Calculated properties

formula	symmetry	system	method	surface energy [J/m2]
TiTa8	I4/mmm	(100) surface	DFT (r2SCAN)	2.43